Calculated properties

r2SCAN gives Na substituting for Zr in HfZrAg (I4mm) (1 in 9) a lattice constant a of 3.210 Å, a lattice constant c of 12.16 Å, a mean distance from the doped site to its 12 nearest neighbours of 3.160 Å and a change in volume per atom of -0.004 %. r2SCAN predicts that Hg substituting for Al in Al12W (Im-3) (substituted fraction x = 1/24) has a lattice constant a of 7.574 Å, a mean distance from the doped site to its 11 nearest neighbours of 2.882 Å and a change in volume per atom of 1.400 %.